{"compound": "perovskite SrTiO3 with 1 Mg for Ti and 1 O vacancy in 4 formula units", "system": "lowest arrangement found, stress-free, space group Pm, pseudocubic axes a ≤ b ≤ c", "method": "DFT-LDA", "remark": "the same calculation in PBEsol on the r2SCAN+rVV10 structure missed its lab check", "clamped-ion permittivity ε∞,a": 5.14, "clamped-ion permittivity along the b axis": 5.11, "ε∞ along c": 5.02}
{"compound": "chlorinated monoclinic HfO2(-111), with 9.2 Cl per nm²", "system": "reaction Hf* + 4 Cl* + 3 HBr(g) → Hf vacancy + HfClBr3(g) + 3 HCl(g) at a top Hf atom (originally bonded to 4 O and 3 Cl), 1.31 nm² cell", "method": "ωB97M-V//r²SCAN+rVV10", "remark": "r2SCAN+rVV10 missed its lab check on which materials etch; includes the strain of a crowded layer; may include a rearrangement of the surface", "ΔE_rxn per atom removed (overall reaction) [eV]": 1.78}
{"compound": "alpha-quartz silicon dioxide", "system": "Pt(i), charge +1, spin 1/2, about C2 symmetry, nucleus: Si with 4 O at 1.59 to 1.67 Å, 2.78 Å from the atom with the most spin, mean of 2 alike", "method": "r²SCAN on HSE06 geometries", "site spin magnetisation (Voronoi-cell integration) [electrons]": -0.001}
{"compound": "MoO(OH)2⁻ + O dissociation channel of electron attachment to an isolated MoO2(OH)2 molecule", "method": "ωB97M-V//ωB97X-D3(BJ)", "remark": "not checked against measurements", "thermochemical threshold at 0 K [eV]": 5.00}
{"compound": "Al2Lu", "space_group": "Fd-3m", "system": "interstitial Lu", "method": "RPBE", "remark": "the same calculation in r2SCAN missed its lab check on diffusion in compounds; its lowest form is Lu on Al's site plus Al interstitial; a lower path may exist", "migration barrier [eV]": 1.62, "Q (formation plus migration), stoichiometric crystal at 300 °C [eV]": 6.10, "migration energy referenced to the lowest-energy metastable state on the migration path [eV]": 0.06}
{"compound": "amorphous mixed oxide of indium, gallium and zinc in the atomic proportions 2:1:3", "system": "O atom (neighbours In at 2.05 Å (which has 5 O), In at 2.07 Å (5 O), In at 2.23 Å (6 O); 2.62 Å from the defect) at an O vacancy (charge +1; the missing O was bonded to 3 In and 1 Zn; nearest metals Zn at 1.9 Å, In at 2.1 Å, In at 2.6 Å, In at 2.6 Å and In at 3.2 Å)", "method": "r2SCAN meta-GGA", "remark": "not checked against measurements; a learned potential made the glass; it may ionize in a larger cell; this form is never the stable one in HSE06", "¹⁷O Fermi contact term [MHz]": -24.0, "smallest-magnitude principal value of the ¹⁷O hyperfine tensor [MHz]": -10.9, "principal ¹⁷O hyperfine coupling constant of intermediate magnitude [MHz]": -11.2, "¹⁷O hyperfine tensor eigenvalue of greatest magnitude [MHz]": -49.8}
{"compound": "a-In-Zn-O (cation ratio In:Zn = 1:1)", "system": "In atom (bonded to 5 O; 3.20 Å from the defect) at an O vacancy holding two H (charge +2; as one H on metal and a hydroxyl; the missing O was bonded to 4 In; nearest metals In at 2.0 Å, In at 2.1 Å, In at 2.4 Å, In at 2.6 Å and In at 3.5 Å)", "method": "r2SCAN meta-GGA", "remark": "such values missed their lab check, which had only other elements; a learned potential made the glass", "indium-115 quadrupolar coupling C_Q [MHz]": 93, "EFG asymmetry parameter η": 0.43}
{"compound": "Co(CH2CHCH2)(CO) on Co(0001)", "method": "optB88-vdW//rev-vdW-DF2", "remark": "the same calculation in rev-vdW-DF2 missed its lab check", "formation energy relative to Co(s), CH4(g), H2O(g) and H2(g) [eV]": 3.96}
{"compound": "AlH3 on Rh(111)", "method": "r²SCAN+rVV10//rev-vdW-DF2", "remark": "the same calculation in rev-vdW-DF2 missed its lab check; the slab's lower magnetic state isn't used", "ΔE_ads (negative for stable adsorption) [eV]": -4.24, "formation energy with respect to solid Al and gas-phase H2 [eV]": -2.69}
{"compound": "the gas-phase reaction SnMe4 + NH3 → SnMe3(NH2) + CH4", "method": "r²SCAN-D4//PBE0-D3(BJ)", "remark": "not checked against measurements; the barrier from the reactants' complex may be much higher", "ΔH‡ (298 K), one step, relative to separated reactants [kJ/mol]": 152.6}
{"compound": "In substituting for one Ti atom at a depth of 1.3 Å in Al-terminated γ-TiAl(110)", "system": "orientation given in four-atom-cell notation", "method": "r²SCAN+rVV10 on rescaled rev-vdW-DF2 geometries", "remark": "the same calculation in rev-vdW-DF2 missed its lab check on pure metals; the slab may have a lower magnetic state", "E_form(In_Ti) with respect to InH3(g) − 3/2 H2(g) and solid Ti [eV]": -1.75, "ΔE_seg (this site minus the equivalent site at 4.2 Å depth) [eV]": -0.59}
{"compound": "wurtzite GaN with Sc on 37.5% of the cation sites", "system": "stress-free, one quasi-random Ga30Sc18N48 cell, single domain", "method": "DFT-LDA", "remark": "not checked against measurements", "stiffness matrix element C11 [GPa]": 283, "stiffness matrix element C12 [GPa]": 147, "stiffness matrix element C13 [GPa]": 133, "stiffness matrix element C33 [GPa]": 213, "stiffness matrix element C44 [GPa]": 74}
{"compound": "amorphous mixed oxide of indium, gallium and zinc in the atomic proportions 3:1:2", "system": "O atom (neighbours Ga at 1.90 Å (which has 4 O), Zn at 2.03 Å (4 O), Zn at 2.05 Å (4 O), In at 2.32 Å (5 O)), melt-quench model no. 3, without defects, 1 eV smearing, energy calibration from the experimental ZnO peak position", "method": "LAK with a full core hole on r²SCAN geometries", "remark": "such values missed their lab check; a learned potential made the glass", "O K-edge absorption threshold (taken at a cross-section of 0.25 Mb) [eV]": 532.25, "absorption-weighted mean photon energy ⟨E⟩ at the O K edge from 528 to 548 eV [eV]": 538.11, "photon energy at the only peak of the oxygen K-edge X-ray absorption spectrum [eV]": 533.7}
{"compound": "amorphous In-Ga-Zn oxide (In:Ga:Zn = 2:1:2)", "system": "Zn atom (neighbours O at 1.88, 1.92, 2.02 and 2.08 Å; H at 1.74 Å; nearest metal Zn at 2.71 Å; 1.74 Å from the defect) at interstitial H (charge 0; as H on metal; nearest metals Zn at 1.7 Å, Zn at 2.0 Å, In at 3.1 Å, Ga at 3.1 Å and Zn at 3.3 Å)", "method": "HSE06 on r²SCAN geometries", "remark": "a learned potential made the glass; the structure isn't a minimum in HSE06; this form is never the stable one in HSE06", "integrated s spin density within the atom's PAW sphere [electrons]": -0.013, "p-electron spin moment of the atom within its PAW sphere [electrons]": -0.002, "d-orbital spin population in the atom's PAW sphere [electrons]": 0.081}
{"compound": "the gas-phase ligand exchange Pt(MeCp)(CH3)3 + AlI3 → Pt(MeCp)(CH3)2I + Al(CH3)I2", "method": "PBE0-D3(BJ)//ωB97X-D3(BJ)", "remark": "not checked against measurements", "enthalpy of the singlet transition state relative to the separated reactants at 298 K [kJ/mol]": 43.8}
{"compound": "amorphous mixed oxide of indium, gallium and zinc in the atomic proportions 5:1:6", "system": "In atom (neighbours O at 2.13, 2.22, 2.25, 2.26 and 2.31 Å; H at 1.89 Å; nearest metal Zn at 3.15 Å; 1.89 Å from the defect) at interstitial H (charge -1; as H on metal; nearest metals In at 1.9 Å, In at 2.0 Å, In at 2.2 Å, Zn at 2.9 Å and In at 3.5 Å)", "method": "LAK on r²SCAN geometries", "remark": "such values missed their lab check, which had only other elements; a learned potential made the glass; usually not the lowest form at this charge; includes a lasting rearrangement of the glass", "indium-115 quadrupolar coupling C_Q [MHz]": -170, "EFG asymmetry parameter η": 0.11}
{"compound": "SbCl⁻ + Br dissociation channel of electron attachment to an isolated SbClBr molecule", "method": "B2GP-PLYP-D3(BJ)//ωB97X-D3(BJ)", "remark": "not checked against measurements", "thermochemical threshold at 0 K [eV]": 1.21}
{"compound": "Si nitride Si-N bond cleavage by NH2O⁻ (Si(NH2)2F-NHSiH3 cluster, aqueous phase)", "system": "1 M etchant, 3 more waters treated explicitly, associative channel", "method": "LC-ωPBE-D3(BJ)/SMD//B3LYP-D4", "remark": "this method missed its lab check; probably overstates the barrier, as another protonated group would leave first; ωB97M-V's Si-N barriers are far below those from measured etch rates", "Δ‡G at 25 °C (greatest increase from the reactants or any preceding local minimum, counting those off the path) [kJ/mol]": 62.2, "log10 k (Eyring, per bond, k in s⁻¹, 25 °C, 1 M etchant)": 1.9}
{"compound": "HF-assisted hydrolysis of the Ge–Ge bond in the germanium cluster model Ge(GeH3)(OH)2-GeH3 in aqueous solution", "system": "1 M etchant, +3 explicit H2O, direct reaction, no adduct formed", "method": "ωB97M-V/SMD//B3LYP-D4", "remark": "this method missed its lab check; the change with temperature is unreliable; ωB97M-V's barriers for Ge and SiGe are far above those from measured etch rates", "activation free energy at 80 °C (largest rise from the reactants or any earlier minimum) [kJ/mol]": 160.1, "log10 k (Eyring, per bond, k in s⁻¹, 80 °C, 1 M etchant)": -10.8}
{"compound": "CH3CHOH on Mo(110)", "method": "r²SCAN+rVV10//rev-vdW-DF2", "remark": "the same calculation in rev-vdW-DF2 missed its lab check", "E_form (ref. CH4(g), H2O(g), H2(g)) [eV]": 1.03}
{"compound": "NO adsorbed on Cu(111)", "method": "detailed balance with unit sticking on r²SCAN+rVV10//rev-vdW-DF2", "remark": "the same calculation in rev-vdW-DF2 missed its lab check on binding energies", "log10 k_des (s⁻¹) at 200 °C": 2.9, "log10 k_des (s⁻¹) at 300 °C": 5.2, "log10 k_des (s⁻¹) at 400 °C": 6.8}
{"compound": "Al substituting for Ti at the coincidence interface of C54 TiSi2(001) with Ru(0001)", "system": "one solute per 0.79 nm² of interface, 1:3 commensurate surface cells, twist angle 29.9°, in-plane strains of 2% and 1.4% in Ru, axes chosen so that a < b < c", "method": "r2SCAN meta-GGA", "remark": "not checked against measurements; an idealized interface, with no sites tried inside the Ru; the conductor would break within itself first", "free-surface segregation energy from a substitutional site in bulk TiSi2 (negative if bound) (solute on the Ru fracture surface) [eV]": -2.36}
{"compound": "monoclinic gallium(III) oxide", "system": "Ga(i), charge +2, spin 1/2, about Cs symmetry, nucleus: O with 4 Ga at 1.90 to 2.12 Å, 1.9 Å from the atom with the most spin, mean of 2 alike", "method": "PBEsol on HSE06 geometries", "remark": "this charge is never the stable one", "isotropic part of the ¹⁷O hyperfine tensor [MHz]": -73.4, "¹⁷O anisotropic HFCC A_aniso (A∥ = A_iso + 2A_aniso) [MHz]": -8.12, "electric quadrupole interaction constant eQV_zz/h of O-17 [MHz]": 1.96, "site spin magnetisation (Voronoi-cell integration) [electrons]": 0.059}
{"compound": "bare Ir(111)", "system": "N atom (in C3H9AlN; bonded to 3 C and Al) of reacted AlH3(NMe3) (split into C3H9AlN (on Ir) and 3 × H (on Ir)), coverage 0.98 per nm²", "method": "r²SCAN+rVV10", "remark": "other products may be lower", "r(N-C) [Å]": 1.49, "r(N-Al) [Å]": 1.96, "vertical offset Δz from the highest non-H atom of the pre-adsorption surface [Å]": 3.8}
{"compound": "the reaction 3 MoH2Cp2(g) + SiH4(g) → Mo3Si(s) + 6 CpH(g) + 2 H2(g)", "method": "r²SCAN+rVV10//rev-vdW-DF2", "remark": "this method missed its lab check, putting depositions too far uphill", "electronic contribution to the reaction energy [eV]": -0.49, "Gibbs reaction energy at 200 °C, all gases at 1 bar each [eV]": -3.39, "Gibbs reaction energy at 300 °C, all gases at 1 bar each [eV]": -4.02, "Gibbs reaction energy at 400 °C, all gases at 1 bar each [eV]": -4.64}
{"compound": "gas-phase reaction Ir(acac)(cod) → Ir(CH3)(cod) + CH3C(O)CHCO", "system": "acac: acetylacetonate, cod: 1,5-cyclooctadiene", "method": "transition-state theory on CCSD(T)//PBE0-D3(BJ) with Lindemann falloff", "remark": "the same calculation in ωB97M-V missed its lab check on main-group rates; the saddle lies below the separated products; a bond opens before this saddle, over an unknown barrier", "common logarithm of an upper bound to k in s⁻¹ at 300 °C, N2 bath gas at 100 Pa": -7.2}
{"compound": "gas-phase dissociation MoMeCl5 → MoMeCl4 + Cl", "method": "ωB97M-V//ωB97X-D3(BJ)", "remark": "not checked against measurements", "bond cleavage energy at 0 K [eV]": 1.08}
{"compound": "a Si dangling bond (backed by one Ge, one O and one Si) near the interface of HfO2/SiO2 on Si0.75Ge0.25(001) strained to Si", "system": "0.6 Å into the Si0.75Ge0.25 from interface 1, the upper (001) face of Si0.75Ge0.25 against SiO2, total charge 0, reaction: Si-H + NH3 → Si-NH2 + H2", "method": "HSE06 hybrid DFT", "remark": "one path at one site in one model; the molecule starts bonded to another atom; an end point may not be fully relaxed; more than one step, with one saddle converged; not checked against measurements", "activation barrier in the forward direction [eV]": 3.78}
{"compound": "the gas-phase dissociation SnMe2(NH2)2⁺ → SnMe2(NH2)⁺ + NH2", "method": "ωB97M-V//ωB97X-D3(BJ)", "remark": "not checked against measurements", "dissociation energy D_0 [eV]": 1.32}
{"compound": "2H-MoSe2", "space_group": "P63/mmc", "system": "interstitial C", "method": "DD-RSH-CAM", "remark": "a lower state may be missing; a charge may not be stable; this method missed its lab check", "(-1/0) level relative to the valence band maximum [eV]": 0.82, "(-1/0) level's depth below the conduction band minimum [eV]": 0.56, "(-2/-1) level relative to the valence band maximum [eV]": 1.04, "(-2/-1) level's depth below the conduction band minimum [eV]": 0.35}
{"compound": "gaseous Cr(dmamp)3", "system": "dmamp: 1-dimethylamino-2-methyl-2-propoxo", "method": "ωB97M-V//PBE0-D3(BJ)", "ground-state multiplicity": 4}
{"compound": "gas-phase dissociative ionization e⁻ + SiMe(CF3) → SiMe + CF3⁺ + 2 e⁻", "method": "ωB97M-V//ωB97X-D3(BJ)", "remark": "not checked against measurements", "thermochemical threshold at 0 K [eV]": 12.17}